Calculated properties

Q: What does SevenNet-l3i5 (machine-learned potential) give for MnCoBi2Sb2 (space group Pm) (remark: doubtful: the cell and its end members may not have kept one structure)?
A: The energy of mixing from MnCoSb4 and MnCoBi4 in the P2/m structure is 5.472 meV/atom.